Calculations on Ir_Ga in α-GaN (charge +1, spin 1/2, about Cs symmetry, nucleus: Ga with 4 N at 1.93 to 1.99 Å, 3.19 Å from the atom with the most spin, mean of 2 alike) with HSE06 (remark: the isotropic part lacks core polarization) yield a gallium-69 contact hyperfine constant of -12.2 MHz and an axial hyperfine coupling constant b of ⁶⁹Ga (with A∥ = a + 2b) of 0.91 MHz.